Calculated properties

## wurtzite GaN [P63mc], aluminum-lithium pair (Al(Ga)–Li(Ga)), charge -1, spin 1/2, about C1 symmetry, nucleus: Li with 3 N at 1.96 to 1.98 Å, part of the defect, 2.45 Å from the atom with the most spin
PBEsol on HSE06 geometries results
contact hyperfine coupling to the lithium-7 nucleus: -0.47 MHz
axial component b of the ⁷Li hyperfine tensor (A∥ = A_iso + 2b): 1.49 MHz
e²qQ/h for ⁷Li: -0.33 MHz
Voronoi spin population of the atom: 0.015 electrons

## ordered Hf0.5Zr0.5O2 [P21], gold dopant on a hafnium site, alloy with ordered site occupancies
DD-RSH-CAM results
highest stable charge state: 1 e
minimum stable charge state: -3 e

## amorphous Ga-Zn mixed oxide with a molar Ga-to-Zn ratio of 1:2, Zn atom (bonded to 4 O at 1.88 to 2.12 Å), melt-quench model no. 3, without defects
HSE06 on r²SCAN geometries results
remark: such values missed their lab check; a learned potential made the glass
⁶⁷Zn C_Q: 30.1 MHz

## ZrSiO4 [I41/amd], interstitial titanium
DD-RSH-CAM results
remark: a lower state may be missing; this method missed its lab check on levels
zero-phonon transition energy for hole capture by the q = +2 defect: 4.41 eV
Franck-Condon shift dFC for capture of a hole by a center of charge +2: 1.10 eV
mean phonon energy ħω for hole capture at q = +2: 81 meV
lower limit on the Huang–Rhys factor for hole capture by a center of charge +2: 13.5
ΔEb (classical, nonradiative hole capture, q = +2): 2.51 eV
PL peak position for radiative hole capture by the +2 charge state: 3.32 eV

## OH-terminated α-cristobalite SiO2(101) with 4.9 single Si-OH groups per nm², band of the Si-O stretch of OH bonded to Hf and Si (mixed with the torsion of OH bonded to Si; 2 modes per cell) at the reacting site before the step Hf-O-H* + TiCl4 → Hf-O-TiCl3* + HCl (earlier: HfCl4 binds at O-H and loses Cl as HCl, then H2O replaces the grafted group's Cl with OH, releasing HCl (three times)), 1.6 nm² supercell
DFT-PBEsol results
mean bond length ⟨r⟩ of the stretching bonds: 1.679 Å

## Cu3Al [Pmmn], oxygen-vacancy pair (O(i)–V(Al)), with lattice parameters ordered a < b
DFT-r2SCAN results
remark: only metastable, as the same atoms are lower as a pair
point-defect relaxation volume from a 192-site supercell calculation: 4.2 Å3
nearest defect atom–Al distance: 1.80 Å
offset of the O atom from the centre of the vacant lattice site: 1.96 Å
Bader net charge of the oxygen atom forming the defect: -1.39 e

## the gas-phase dissociative ionization e⁻ + Bi(NMe2)2 → Bi(NMe2) + NMe2⁺ (rearranged) + 2 e⁻
PBE0-D3(BJ)//ωB97X-D3(BJ) results
remark: not checked against measurements; a ground state's spin is unsure
thermodynamic threshold energy at 0 K: 7.26 eV

## amorphous oxide with a metal composition of In:Ga:Zn = 1:1:2, Zn atom (neighbours O at 1.89, 1.91, 1.98 and 2.38 Å; nearest metal Ga at 2.79 Å; 2.49 Å from the defect) at an O vacancy (charge +2; the missing O was bonded to 4 Zn; nearest metals Zn at 2.2 Å, Zn at 2.5 Å, Zn at 2.6 Å, Ga at 3.3 Å and Ga at 3.6 Å)
DFT-r2SCAN results
remark: such values missed their lab check; a learned potential made the glass
⁶⁷Zn C_Q: 41.6 MHz
η (EFG): 0.40

## amorphous oxide with a metal composition of In:Ga:Zn = 3:2:1, O atom (bonded to 1 In, 1 Ga and 1 Zn at 1.82 to 2.06 Å), melt-quench model no. 7, without defects
HSE06 on r²SCAN geometries results
remark: such values missed their lab check; a learned potential made the glass
¹⁷O quadrupolar coupling constant C_Q: 3.94 MHz

## diamond cubic Si, complex of a gold substitutional and interstitial vanadium, charge +2, spin 1, about C2v symmetry, nucleus: Si with 4 Si at 2.35 to 2.42 Å and 1 V at 2.77 Å, 2.77 Å from the atom with the most spin, mean of 4 alike
r²SCAN on HSE06 geometries results
Voronoi spin population of the atom: 0.057 electrons

## Si–Ge bond cleavage in Si(GeH3)(SiH3)(OH)-GeH3 (a cluster model of SiGe) by HF2⁻ in aqueous solution, with 3 extra explicit water molecules and 1 M etchant, via an associative route
r²SCAN-D4/SMD//B3LYP-D4 results
remark: this method missed its lab check; the change with temperature is unreliable; ωB97M-V's barriers for Ge and SiGe are far above those from measured etch rates
log10 of the per-bond transition state theory rate in s⁻¹ at 80 °C in 1 M etchant: 3.0

## combined attack of HF and H3O⁺ on a Si(OH)3-OSi(OSiH3)3 cluster representing SiO2 with Si–O bond rupture in aqueous medium, associative mechanism, not the lowest pathway located, 3 additional explicit waters, preformed etchant complex at 1 mol/L
r²SCAN-D4/SMD//B3LYP-D4 results
remark: this method missed its lab check
ΔG‡ at 25 °C (maximum rise in G from the reactants or any prior minimum): 56.8 kJ mol⁻¹

## an extra Ga atom in amorphous Ni50Ta50, relaxed from the largest voids, mean over sites
DFT-r2SCAN results
remark: this method missed its lab check; a learned potential made the glass; some hops end in hardly any well; single hops understate the barrier to diffusion
lowest barrier for a single hop: 1.36 eV

## amorphous Ga-Zn mixed oxide with a molar Ga-to-Zn ratio of 5:1, O atom (of a hydroxyl; neighbours Ga at 1.92 Å (which has 4 O), Ga at 2.17 Å (5 O); H at 0.974 Å; 0.97 Å from the defect) at interstitial H (charge -1; as a hydroxyl; nearest metals Ga at 2.5 Å, Ga at 2.8 Å, Ga at 2.8 Å, Ga at 2.8 Å and Zn at 3.2 Å)
HSE06 ΔSCF on r²SCAN geometries results
remark: a learned potential made the glass; metals trap two of the electrons; without the cell's charged background, about 0.2 eV higher per unit of positive charge
EB(O 1s) − ⟨EB(O 1s, defect-free film)⟩: 0.99 eV

## near-interface oxygen interstitial in SiO2/4H-SiC(1-100), 1.8 Å into 4H-SiC from interface 2, bonded to 1 C + 1 Si at charge +2 and to 3 Si at charge -2
DFT-r2SCAN results
remark: one site in one model; includes a wider rearrangement of the stack; the defect moves or rebonds away from this site; the same calculation in HSE06 missed its lab check
Hubbard U of the defect level, U_eff, with q = 0 as the middle charge state: 5.28 eV
Hubbard U of the defect level, U_eff, with q = -1 as the middle charge state: -2.64 eV

## layered hexagonal (held flat) AlN with Ga on 16.7% of the cation sites and Y on 16.7% of the cation sites, stress-free, one quasi-random Al32Ga8Y8N48 cell
HSE06 on r²SCAN+rVV10 geometries results
remark: not checked against measurements
total energy relative to the wurtzite structure: 257.0 meV per formula unit

## clean (110) surface of GaP, etch step SF4(g) → F (on 1 Ga) + SF3 (on 1 P) (SF4 breaking its S-F bond), surface unit cell of 1.25 nm²
r²SCAN+rVV10 results
remark: not checked against measurements
ΔE_rxn (separated reactants → product): -0.91 eV

## aqueous [VOF(OH)(H2O)3], distorted octahedral, doublet
B3LYP-D4/C-PCM with no outer waters results
largest harmonic wavenumber: 3849 cm^-1

## diffusion of the pair of substitutional Si and a vacancy on Ta sites along the (11-21) twin boundary in WC-type TaN
DFT-r2SCAN results
remark: not checked against measurements
barrier height for diffusive migration along [1-100]: 3.06 eV
barrier height for diffusive migration along [11-2-6]: 3.06 eV

## gas-phase oxidative addition of HI to Mo(CH2CHCHCH2)2 to form MoH(CH2CHCHCH2)2I
PBE0-D3(BJ)//ωB97X-D3(BJ) results
remark: the same calculation in ωB97M-V missed its lab check on transition metals' reaction enthalpies; a species has a lower, rearranged form
enthalpy change of the reaction at 298 K: -180.9 kJ mol⁻¹

## zero-bias MIM junction of FE ZrO2(001) (Pca2_1) with Au(111) on both sides, film of 8 cation planes, cubic close-packed Au strained in-plane to the film, abrupt interfaces and a single domain, polarization relative to the centrosymmetric cubic fluorite structure, plane 1 at the interface P points away from
r²SCAN+rVV10 results
remark: not checked against measurements; an electrode reconstructed
mean net Bader charge on the cations of cation layer 1: 2.62 e
mean net Bader charge on the cations of cation layer 2: 2.67 e
mean net Bader charge on the cations of cation layer 3: 2.69 e
mean net Bader charge on the cations of cation layer 4: 2.69 e
mean net Bader charge on the cations of cation layer 5: 2.69 e
mean net Bader charge on the cations of cation layer 6: 2.69 e

## gaseous CH2CHO, name: vinoxy radical
binary-encounter-Bethe (BEB) theory on G0W0 levels//ωB97X-D3(BJ) results
remark: this method missed its lab check
maximum total electron ionization cross section σ_max: 6.36 Å²

## monoclinic HfO2, magnesium-hydrogen pair (Mg(Hf)–H(i)), total magnetization (μB): 1 for q = -2, 0 for q = -3, metastable minimum for q = -2
HISS results
remark: one charge is never the lowest (negative U); the pair isn't bound at some charges; this method missed its lab check
(2−/3−) CTL above the VBM: 3.90 eV
(2−/3−) CTL below the CBM: 2.68 eV

## rutile GeO2 [P42/mnm], lanthanum dopant on a germanium site
r²SCAN with HSE06 band edges results
remark: this method missed its lab check
highest stable charge state: 0.00 e
minimum stable charge state: -1 e

## InP [F-43m], ordered substitutional alloy with B occupying 1/8 of the In sites, charge-neutral In7BP8 cell with F-43m symmetry, under [111] uniaxial tensile stress, remaining stresses zero
DFT-r2SCAN results
remark: the structure may change to another form before the highest stress
stored elastic energy at 5.3% elongation: 21.7 meV/atom
stored elastic energy at 7.8% elongation: 34.6 meV/atom
stored elastic energy at 10.3% elongation: 53.7 meV/atom
stored elastic energy at 12.8% elongation: 79.1 meV/atom
stored elastic energy at 15.3% elongation: 109.8 meV/atom
stored elastic energy at 17.8% elongation: 144.7 meV/atom

## amorphous In-Ga mixed oxide with a molar In-to-Ga ratio of 2:1, O atom (bonded to 2 In and 1 Ga; 3.28 Å from the defect) at an O vacancy holding two H (charge 0; as two H on metals; the missing O was bonded to 2 In and 1 Ga; nearest metals Ga at 1.9 Å, In at 2.0 Å, In at 2.1 Å, In at 3.4 Å and In at 3.8 Å)
HSE06 on r²SCAN geometries results
remark: such values missed their lab check; a learned potential made the glass; the structure isn't a minimum in HSE06; includes a lasting rearrangement of the glass
¹⁷O quadrupolar coupling constant C_Q: 5.70 MHz

## gaseous Hf(C9H19O4Si2)2(OSiMe3)2 (C9H19O4Si2 has SMILES C[Si](C)(C)OC(=O)C=C([O-])O[Si](C)(C)C), from the solid, SG C2/c, 2 formula units in the primitive cell, packing transferred from the Zr analogue (hypothetical)
rev-vdW-DF2 results
dipole moment: 1.59 D
lowest harmonic frequency: 16 cm^-1
mean r(Hf–O): 2.076 Å

## amorphous oxide with a metal composition of In:Ga:Zn = 2:3:1, Ga atom (bonded to 5 O at 1.87 to 2.11 Å), melt-quench model no. 8, without defects
DFT-r2SCAN results
remark: such values missed their lab check; a learned potential made the glass
⁷¹Ga quadrupole coupling constant (C_Q): -17.9 MHz
η (EFG): 0.51

## the fourth intermediate in the aqueous cleavage of the Si-N bond of Si(OSiH3)(NH2)2-NHSiH3 (a cluster model of silicon oxynitride) by HF with H3PO4, 3 further explicit waters, etchant at 1 mol/L, its parts already together, associative path; at this point: adduct
ωB97M-V/SMD//B3LYP-D4 results
Si-N WBO (bond to leaving group): 0.46
central Si atomic charge (IAO): 1.80 e
intrinsic atomic orbital (IAO) charge of the departing nitrogen: -0.92 e
Si–F Wiberg index for the newly created bond: 0.50

## IrSi [Pnma], interstitial phosphorus, competing low-energy geometry, P_Si plus the kicked-out Si in an off-lattice position, P coordination: 6 Ir + 2 Si, d(P–nearest ideal Si site) = 0.14 Å
DFT-r2SCAN results
minimum P-Ir distance: 2.31 Å
minimum P-Si distance: 2.67 Å

## clean Mo(110), band of the symmetric Mo-Si stretch of SiH bonded to three Mo (one mode per cell) at the reacting site before the step SiH3* → SiH2* + H* (earlier: SiH4 dissociates at its bond to H), 1.1 nm² supercell
r²SCAN+rVV10 results
remark: not checked against measurements
IR intensity per cell with the field normal to the surface: 2.5 km/mol

## [TiCl(OH)2(H2O)3] in water, octahedral, S = 1/2
ωB97M-V/SMD//B3LYP-D4 with no outer waters results
partial charge on Ti from IAO population analysis: 1.29 e
Cl ligand charge (IAO): -0.71 e
mean IAO charge of the aqua ligands: 0.15 e
⟨q_IAO⟩ of the OH ligands: -0.52 e
IAO charge on the most positive H: 0.434 e
spin population ρs(Ti): 0.98